Calculated properties

At the WC level, MoCu2 in Fd-3m, No. 227 (in the MoNi2 lattice) shows a density of states within about 0.2 eV of the Fermi level of 0.794 states/eV per atom.

According to r²SCAN, monoclinic tungsten diphosphide (under uniaxial strain of -1.5% in the [100] direction) has a density of states within about 0.2 eV of the Fermi level of 0.263 states/eV per atom, an energy relative to the unstrained cell of 4.184 meV/atom and a uniaxial stress, positive in tension of -6.167 GPa.

At the TASK level, platinum digermanide (PtGe2) in Pnnm, No. 58 ((001) biaxial strain, ε = +2%) shows a density of states within about 0.2 eV of the Fermi level of 0.329 states/eV per atom.

According to TPSS, Ta2MoN3 in R32 has a density of states within about 0.2 eV of the Fermi level of 0.405 states/eV per atom.

According to OFR2, TiZn in P4/mmm has a density of states within about 0.2 eV of the Fermi level of 1.027 states/eV per atom and a mean Fermi velocity of 3.093 10⁵ m/s.

According to HISS, In3Al2N3Sb2 in R3m has a density of states within about 0.2 eV of the Fermi level of 0.137 states/eV per atom.

According to HSE, SrMgCu2Ga2 in P-3m1, No. 164 has a density of states within about 0.2 eV of the Fermi level of 0.334 states/eV per atom.

At the MS2 level, NbV2B6 in P6/mmm, No. 191 shows a density of states within about 0.2 eV of the Fermi level of 0.416 states/eV per atom.

At the GGA-PBEsol level, Hf2GaC in P63/mmc, No. 194 shows a density of states within about 0.2 eV of the Fermi level of 0.296 states/eV per atom, a shear modulus (Hill average) of 108.4 GPa, a Young's modulus (Hill average) of 261.9 GPa, an elastic constant C11 of 311.0 GPa, an elastic constant C12 of 77.03 GPa and an elastic constant C13 of 77.03 GPa.

According to AM05, Zr2RhP in Amm2, No. 38 has a density of states within about 0.2 eV of the Fermi level of 0.766 states/eV per atom and a mean Fermi velocity of 3.291 10⁵ m/s.

At the HSE level, TaNbSi3C5 in P3m1 (at 1.5 GPa) (remark: doubtful: the average over energy may be far from the value at the Fermi level itself, and can even change the other way) shows a density of states within about 0.2 eV of the Fermi level of 0.255 states/eV per atom.

At the r²SCAN level, GaAl2N2As in Cm, No. 8 (in the GaAl2N2P lattice) shows a density of states within about 0.2 eV of the Fermi level of 0.036 states/eV per atom.

According to optB88-vdW, Ti3Ru2Ir in P4/mmm, No. 123 has a density of states within about 0.2 eV of the Fermi level of 0.666 states/eV per atom.

According to r²SCAN, YTiAu2Ge2 in P3m1 (on the lattice of YScAu2Ge2) has a density of states within about 0.2 eV of the Fermi level of 0.366 states/eV per atom, a spin polarisation near the Fermi level of 75.67 % and a largest spin moment on one atom of 1.051 μB.

According to rev-vdW-DF2, Ni3Sn in I4/mmm (-3% biaxial strain in the (110) plane, other dimensions held) has a density of states within about 0.2 eV of the Fermi level of 0.563 states/eV per atom and a mean Fermi velocity of 4.501 10⁵ m/s.

At the WC level, Ni6SiSb in P4/mmm shows a density of states within about 0.2 eV of the Fermi level of 0.546 states/eV per atom.

At the HSE level, trigonal BaSi2 in P-3m1 (-1.5% biaxial strain in the (10-10) plane) shows a density of states within about 0.2 eV of the Fermi level of 0.218 states/eV per atom, a mean Fermi velocity of 6.113 10⁵ m/s, an energy relative to the unstrained cell of 4.301 meV/atom and a mean in-plane stress, positive in tension of -1.819 GPa.

At the LDA level, AuCuSi in F-43m shows a density of states within about 0.2 eV of the Fermi level of 0.351 states/eV per atom and a mean Fermi velocity of 11.34 10⁵ m/s.

According to r²SCAN, Au2HgSnSeTe3 in Cm, No. 8 (remark: doubtful: this method may have relaxed the cell to another structure than the given one) has a density of states within about 0.2 eV of the Fermi level of 0.040 states/eV per atom.

At the optB88-vdW level, KSr3Zn2 in P4mm, No. 99 shows a density of states within about 0.2 eV of the Fermi level of 0.900 states/eV per atom.

At the r²SCAN+rVV10 level, PdCu4Sb in F-43m, No. 216 (at p = 12 GPa) shows a density of states within about 0.2 eV of the Fermi level of 0.362 states/eV per atom.

At the rev-vdW-DF2 level, Ta5W in P-3m1, No. 164 shows a density of states within about 0.2 eV of the Fermi level of 1.147 states/eV per atom.

According to vdW-DF-cx, MgMnNi4Au2N2 in I4/mmm (-3% biaxial strain in the (100) plane, other dimensions held) (remark: not the ground state) has a density of states within about 0.2 eV of the Fermi level of 0.512 states/eV per atom, a spin polarisation near the Fermi level of -5.70 % and a largest spin moment on one atom of 2.978 μB.

According to r²SCAN+SOC, Mo2IrNi in Pmm2, No. 25 has a density of states within about 0.2 eV of the Fermi level of 0.727 states/eV per atom and a mean Fermi velocity of 3.995 10⁵ m/s.

According to optPBE-vdW, Pt2AuAl in P4/mmm, No. 123 (in the Pt2CuAl lattice) has a density of states within about 0.2 eV of the Fermi level of 0.193 states/eV per atom.

At the r²SCAN level, CsZn4Bi3 in P4/mmm, No. 123 shows a density of states within about 0.2 eV of the Fermi level of 0.109 states/eV per atom.

According to AM05, Ta2SiP in P4mm, No. 99 (in the W2SiP lattice) has a density of states within about 0.2 eV of the Fermi level of 0.430 states/eV per atom and a mean Fermi velocity of 4.658 10⁵ m/s.

According to WC, Li4Cu in I4/mmm, No. 139 has a density of states within about 0.2 eV of the Fermi level of 0.415 states/eV per atom.

At the mBEEF level, InSnSb in P63mc, No. 186 (under uniaxial strain of -2.4% in the [0001] direction) (remark: doubtful) shows a density of states within about 0.2 eV of the Fermi level of 0.392 states/eV per atom.

According to r²SCAN, MoPd4 in I4/m (+1% biaxial strain in the (001) plane) has a density of states within about 0.2 eV of the Fermi level of 0.782 states/eV per atom, an energy relative to the unstrained cell of 2.046 meV/atom and a mean in-plane stress, positive in tension of 2.143 GPa.

According to optB86b-vdW, Y3ZnNiCuAl3 in P-6 has a density of states within about 0.2 eV of the Fermi level of 0.748 states/eV per atom.

According to HSE, NbMo in Pm-3m, No. 221 has a density of states within about 0.2 eV of the Fermi level of 0.481 states/eV per atom and a mean Fermi velocity of 9.962 10⁵ m/s.